Calculated properties

compound, space group, functional, bulk modulus B0 [GPa]
Au3YLa, Cmcm, r²SCAN, 84
CuNbTe2, P21/m, r²SCAN, 70
V4FeMnO12, C2, r2SCAN+U, 58
Ga6RhCa, P4/mmm, r²SCAN, 81
double perovskite OsScSr2O6, -, r²SCAN, 169
Tutton salt Tl2Mn(SO4)2·6H2O, -, r2SCAN+U+rVV10, 30
CrSbO2F6, P-1, r2SCAN+U+rVV10, 23
Nb2K4Si8O23, P-1, r²SCAN, 52
Ga8In2Zn, P4/mmm, r²SCAN, 49
Y4GeBi2, I-42d, r2SCAN+rVV10, 66
YCaS2, R-3m, r²SCAN, 79
Zn4CuNi, C2/m, r²SCAN, 129
CuPtSbSe3, P212121, r²SCAN, 51
Bi2Sc4AsP, P2/m, r²SCAN, 79
BiCs4SbCl12, I41/amd, r2SCAN+rVV10, 15
Pt2Y2Si3, Cmcm, r²SCAN, 141